Calculated properties

DLPNO-CCSD(T)/CBS//B3LYP-D4 plus ωB97M-V/SMD solvation run on aqueous reaction HF + H8N4Si2 (SMILES N[Si]1(N)N[SiH2]N1) → SiF(NH2)2(NHSiH2NH2), undissociated molecules at 1 mol/L in pure water, no explicit solvent (remark: checked against only a few measurements; the continuum hydrates HF too weakly) finished: change in Gibbs energy on reaction at 25 °C = -128.3 kJ/mol
scalar-relativistic MP2 run on Al–Cr pair (neutral atoms, isolated), lowest electronic state found, spin-unrestricted (remark: less sure, as one determinant describes the pair poorly; unlike r2SCAN's) finished: difference between the numbers of majority- and minority-spin electrons at 0.9 Å = 1, difference between the numbers of majority- and minority-spin electrons at 1.4 Å = 1
r²SCAN+rVV10 run on AlN(10-10) with NH2 on every surface Al and H on every surface N, one per atom, reaction N-H* + SiMe3(NMe2) → N-SiMe3* + HNMe2 (first ligand exchange), 0.93 nm² cell finished: qB(reacting H, TS) = 0.48 e, qB(reacting Si, TS) = 2.94 e
optB88-vdW//rev-vdW-DF2 run on the reaction O2* → 2 O* on Rh(111) precovered with 2.0 CH2CHCH2 per nm², 1.01 nm² cell (remark: the same calculation in rev-vdW-DF2 missed its lab check on clean surfaces' barriers; any barrier to entering the layer is left out) finished: TS energy vs. gas-phase reactant = -1.84 eV